DFT results

Task: estimate the SOGGA result for Al$_{4}$Rh$_{3}$Pt (space group Im$\bar{3}$m).
Answer: computed E$_{g}$ 0.0 eV

Task: estimate the MACE-MPA-0 (machine-learned potential) result for MgZrCo (space group Cmcm) (remark: doubtful: it relaxed to a cell whose proportions differ from the given one's by over 8%; without LO-TO splitting).
Answer: ω$_{max}$(Γ) 263 cm⁻¹

Q: What does rigid-ion Morse (force field) give for the (11-20) surface of CaSnO3 (space group R-3) (8.3 Å film)?
A: The E$_{surf}$ is 1.7 J/m².

Q: What does r²SCAN+D3(BJ) give for Bi$_{12}$S$_{23}$I (space group Cm)?
A: The computed width of the largest electronic gap close to E$_{F}$ is 0.743 eV and the computed electronic gap between occupied and empty levels is 0.743 eV.

Task: estimate the SevenNet-l3i5 (machine-learned potential) result for VMnRbCl$_{6}$ (space group P312).
Answer: isotropic shear modulus μ (Hill approximation) 7.70 GPa, E$_{VRH}$ 20.21 GPa, c$_{11}$ 35.17 GPa, c$_{12}$ 15.60 GPa, c$_{13}$ 11.77 GPa and c$_{33}$ 20.89 GPa

Task: estimate the PBEsol result for Ga$_\text{Al}$ (next to 4 Co and 4 Ni) in Al$_{2}$Ni$_{3}$Co (space group P4mm) (1-in-8 replacement) (remark: doubtful).
Answer: total magnetic moment per cell 2.791 μB

Task: estimate the rVV10 result for a two-dimensional (2D) nanosheet of HfTeSe$_{4}$ (space group P2/m) (4-layer-thick film).
Answer: cleavage energy 0.4 J/m²

Q: What does r²SCAN give for the (100) surface of Ti$_{2}$ZrScP$_{2}$ (space group I4mm) (7.3-Å-thick slab)?
A: The electron work function is 3.6 eV.

Q: What does r²SCAN give for P$_\text{Ga}^{0}$ (site 3 of 4) in Ga$_{4}$InBP$_{6}$ (space group P3m1) (48-site supercell)?
A: The average outward displacement of the defect's nearest neighbors is 0.017 Å and the maximum change in position of a host atom is 0.053 Å.

Task: estimate the r²SCAN+SOC result for a neutral Ta vacancy in TaNbIn (space group I4mm) (27-atom cell, from the pure elements) (remark: doubtful: it includes the strain energy of another functional's geometry).
Answer: ΔE$_{f}$ 1.9 eV

Q: What does LDA give for S$_\text{Te}$ (3-fold site) in GeBi$_{2}$Te$_{4}$ (space group R$\bar{3}$m) (1-in-16 replacement) (remark: doubtful: it includes the strain energy of another functional's geometry)?
A: The substitution energy E$_{sub}$ is -0.3 eV.

Q: What does HSE06 give for Cu$_\text{Pd}$ (site 2 of 3) in AuPd$_{4}$La$_{2}$Sb$_{3}$ (space group C222) (1-in-12 replacement)?
A: The electronic density of states near the Fermi level (within about 0.4 eV) is 0.307 states/eV per atom.

Task: estimate the AM05 result for the (110) surface of MgBa$_{5}$ (space group P4/mmm) (9.2-Å-thick slab).
Answer: electron work function 0.6 eV

Task: estimate the HISS result for Mg$_\text{Ag}$ in AgPd$_{5}$Si (space group P4/mmm) (1-in-4 replacement).
Answer: electronic density of states near the Fermi level (within about 0.4 eV) 0.241 states/eV per atom

Q: What does HSE06 give for HgCd$_{5}$Te$_{6}$ (space group R3)?
A: The computed width of the largest electronic gap close to E$_{F}$ is 1.234 eV and the computed electronic gap between occupied and empty levels is 1.234 eV.

Q: What does PBEsol give for the (010) surface of AlAu$_{2}$Pd$_{3}$ (space group Cmmm) (12.4-Å-thick slab)?
A: The E$_{surf}$ is 1.7 J/m².

Q: What does SOGGA give for V$_\text{Te}^{0}$ (6-fold site) in HgIn$_{2}$Te$_{2}$ (space group P$\bar{1}$) (30-atom cell, μ$_{i}$ = μ$_{i}$(pure element)) (remark: doubtful: it includes the strain energy of another functional's geometry)?
A: The ΔE$_{f}$ is 1.5 eV.

Task: estimate the r²SCAN result for V$_\text{N}^{0}$ (next to 1 Y and 5 Zr) in Zr$_{3}$YN$_{4}$ (space group Cmmm) (32-site supercell).
Answer: average outward displacement of the defect's nearest neighbors 0.072 Å and maximum change in position of a host atom 0.086 Å

Q: What does r²SCAN give for the (100) surface of MoFr$_{2}$OCl$_{5}$ (space group I4mm) (14.5-Å-thick slab)?
A: The maximum site-projected spin moment is 0.481 μB.

Task: estimate the PBEsol result for the (100) surface of RhIr$_{2}$Cr (space group I$\bar{4}$m2) (5.6-Å-thick slab).
Answer: electron work function 5.0 eV

Task: estimate the HSE12s result for the (110) surface of Zr$_{3}$Hf$_{2}$C$_{2}$N$_{3}$ (space group I4/mmm) (4.6-Å-thick slab).
Answer: electronic density of states near the Fermi level (within about 0.2 eV) 0.354 states/eV per atom

Q: What does HSE06 give for P$_\text{S}$ in In$_{2}$S$_{2}$Se (space group I4$_{1}$md) (1-in-16 replacement)?
A: The lattice parameter a is 7.446 Å, the c lattice constant is 11.56 Å, the average distance from the dopant site to its 3 nearest neighbors is 2.533 Å and the change in average atomic volume is 1.025 %.

Task: estimate the LDA result for IrV$_{3}$Zr$_{2}$ (space group P6$_{3}$/mmc).
Answer: electronic density of states near the Fermi level (within about 0.4 eV) 1.087 states/eV per atom

Task: estimate the HISS result for the (100) surface of CdMgTe$_{2}$ (space group Pmn2$_{1}$) (11.4-Å-thick slab).
Answer: computed E$_{g}$^dir 3.144 eV